Calculations on the (001) surface of Ti3MoIr (Cmcm) (8.8 Å film) with HSE06 hybrid DFT yield a density of states within about 0.2 eV of the Fermi energy of 0.614 states/eV per atom. With HSE06 hybrid DFT, we obtain for O substituting for N (next to 3 W and 3 Y) in N2 W1 Y1 (Pnma) (on 1 of 16 sublattice sites) a calculated highest occupied to lowest unoccupied eigenvalue gap of 0.000 eV. Calculations on the (001) surface of TiSe2 (Fd-3m) (5.0 Å film) with r2SCAN meta-GGA yield an electron affinity of 5.1 eV. With DFT-LDA, we obtain for the (100) facet of Co1 H3 Sc1 (Cmcm) (3.4 Å thin film) a specific surface energy of 1.8 J m-2. With SG4, we obtain for the (010) facet of La1 S6 Y3 (P2$_{1}$/m) (6.0 Å thin film) an IP of 5.7 eV. With r2SCAN meta-GGA, we obtain for Al3 Ni2 Ru3 Ti2 (P4mm) a density of states within about 0.4 eV of the Fermi energy of 0.359 states/eV per atom. With r2SCAN meta-GGA, we obtain for Al1 As3 Ga2 (P31m) a calculated energy gap of 1.2 eV. Calculations on the (11$\bar{2}$0) facet of Co2 Cu1 Ni1 (R3m) (6.2 Å thin film) with DFT (PBEsol) yield a work function of 4.6 eV. Calculations on the (101) facet of Ir1 La1 O1 Sb1 (P4/nmm) (7.6 Å thin film) with r2SCAN+D3(BJ)-ATM yield a specific surface energy of 1.2 J m-2. Calculations on Cd substituting for Ga in Au5Ga2Ge2 (C2/m) (1 in 6) with DFT (PBEsol) yield an energy of substitution of 0.1 eV. Calculations on CaMgAu2 (R-3m) with BLYP yield a density of states within about 0.2 eV of the Fermi energy of 0.453 states/eV per atom and an average v$_{F}$ of 7.556 10⁵ m/s. Calculations on a neutral Al-on-Ti antisite in Ti2Cu3Al (P63/mmc) (36-atom cell) with r2SCAN+D3(BJ)-ATM yield a density of states within about 0.4 eV of the Fermi energy of 0.601 states/eV per atom, a spin polarisation of the electronic states near the Fermi level of 10.06 %, a cell spin magnetic moment of 14.92 Bohr magnetons and a largest local magnetic moment (spin contribution) of 1.168 Bohr magnetons. With r2SCAN meta-GGA, we obtain for the (100) facet of Ge1 Ni1 Ta1 (Pnma) (6.2 Å thin film) a work function of 4.8 eV. Calculations on Mg1 Ni9 Y2 (R3m) with r2SCAN meta-GGA yield a bulk modulus B$_{0}$ of 146 GPa. Calculations on N8 Re1 Si5 (P1) (distant dopant pair) with DFT-LDA (remark: doubtful: it includes the strain energy of another functional's geometry) yield an energy change ΔE on forming the pair from isolated defects of 0.345 eV. Calculations on Ca substituting for Mg (site 2 of 2) in MgS (Pmmn) (1 in 24) with PET-OMat-S (machine-learned potential) yield an energy of substitution of -0.8 eV. Calculations on the (10-10) surface of NaIrS2 (P-3m1) (9.4 Å film) with HSE06 hybrid DFT yield a calculated energy gap of 0.9 eV. With PET-OMat-S (machine-learned potential), we obtain for C substituting for B in MoB3 (R-3m) (1 in 24) an energy of substitution of 1.1 eV. With MACE-MPA-0 (machine-learned potential), we obtain for La3 Sn4 Y1 (Cm) an average volume per atom of 31 Å³/atom. With r2SCAN meta-GGA, we obtain for Si substituting for Sb (site 2 of 4) in a sheet of Sb4 Se3 Te3 (on 1 of 8 sublattice sites) (remark: doubtful) an electron affinity of 4.9 eV. Calculations on a neutral interstitial B atom in La1 Mg5 Y2 (I4/mmm) (40 atoms/cell) with r2SCAN meta-GGA yield a density of states within about 0.4 eV of the Fermi energy of 0.661 states/eV per atom. With HSE06 hybrid DFT, we obtain for Al1 Ni1 Sc2 (P4/mmm) (remark: doubtful: it includes the strain energy of another functional's geometry) a ΔE$_{f}$ of -0.5 eV atom⁻¹. With r2SCAN meta-GGA, we obtain for V4WRu (Cmmm) a density of states within about 0.2 eV of the Fermi energy of 0.483 states/eV per atom. Calculations on the (110) facet of Pd8 Sb2 Sn1 (C2/m) (7.8 Å thin film) with DFT (PBEsol) yield a work function of 4.6 eV.